DFT results

## monoclinic Ga2O3, Be–Ca complex (Be_{Ga}–Ca_{Ga}), most stable geometry for each charge state
DD-r2SCAN results
remark: not checked against measurements
lowest principal value of the elastic dipole (positive if it expands the crystal) (charge 0): 1.3 eV
middle principal value of the elastic dipole (positive if it expands the crystal) (charge 0): 11.5 eV
highest principal value of the elastic dipole (positive if it expands the crystal) (charge 0): 11.8 eV

## zinc-blende BN, Zn-for-B substitution paired with a B monovacancy, ground-state configuration along the migration path
PBEsol results
remark: the pair may not be bound; not checked against measurements
lowest principal value of the elastic dipole (positive if it expands the crystal) (charge -4, Fermi level at the valence band top): 33.1 eV
middle principal value of the elastic dipole (positive if it expands the crystal) (charge -4, Fermi level at the valence band top): 33.5 eV
highest principal value of the elastic dipole (positive if it expands the crystal) (charge -4, Fermi level at the valence band top): 34.3 eV

## 3C-SiC, Al–N complex (Al_{Si}–N_{C}), most stable geometry for each charge state
DD-r2SCAN results
remark: not checked against measurements
lowest principal value of the elastic dipole (positive if it expands the crystal) (charge 0): 0.6 eV
middle principal value of the elastic dipole (positive if it expands the crystal) (charge 0): 0.6 eV
highest principal value of the elastic dipole (positive if it expands the crystal) (charge 0): 0.9 eV

## ordered Hf0.5Zr0.5O2 (space group Pc), Al–W complex (Al_{Zr}–W_{Hf}), chemically ordered alloy, most stable configuration at every charge state
HSE06 results
remark: not checked against measurements
lowest principal value of the elastic dipole (positive if it expands the crystal) (charge +1, Fermi level at the valence band top): -20.3 eV
middle principal value of the elastic dipole (positive if it expands the crystal) (charge +1, Fermi level at the valence band top): -12.6 eV
highest principal value of the elastic dipole (positive if it expands the crystal) (charge +1, Fermi level at the valence band top): 1.2 eV

## zinc-blende Si0.5Ge0.5 (space group F-43m), Re replacing Si (Re_{Si}), chemically ordered alloy, most stable configuration at every charge state
DD-r2SCAN results
remark: not checked against measurements
lowest principal value of the elastic dipole (positive if it expands the crystal) (charge 0): 1.4 eV
middle principal value of the elastic dipole (positive if it expands the crystal) (charge 0): 1.4 eV
highest principal value of the elastic dipole (positive if it expands the crystal) (charge 0): 2.8 eV

## monoclinic ZrO2 (space group P21/c), Ca–H complex (Ca_{Zr}–H_{i}), most stable geometry for each charge state
DD-r2SCAN results
remark: the pair may not be bound; not checked against measurements
lowest principal value of the elastic dipole (positive if it expands the crystal) (charge -3, Fermi level at the valence band top): 8.8 eV
middle principal value of the elastic dipole (positive if it expands the crystal) (charge -3, Fermi level at the valence band top): 12.9 eV
highest principal value of the elastic dipole (positive if it expands the crystal) (charge -3, Fermi level at the valence band top): 24.3 eV

## zinc-blende InP, Cd–O complex (Cd_{In}–O_{P}), most stable geometry for each charge state
HSE06 results
lowest principal value of the elastic dipole (positive if it expands the crystal) (charge 0): -7.9 eV
middle principal value of the elastic dipole (positive if it expands the crystal) (charge 0): -7.9 eV
highest principal value of the elastic dipole (positive if it expands the crystal) (charge 0): -2.2 eV

## zinc-blende GaP (space group F-43m), Ni replacing Ga (Ni_{Ga}), most stable geometry for each charge state
DD-r2SCAN results
remark: not checked against measurements
lowest principal value of the elastic dipole (positive if it expands the crystal) (charge -1, Fermi level at the valence band top): -4.1 eV
middle principal value of the elastic dipole (positive if it expands the crystal) (charge -1, Fermi level at the valence band top): -4.1 eV
highest principal value of the elastic dipole (positive if it expands the crystal) (charge -1, Fermi level at the valence band top): 0.4 eV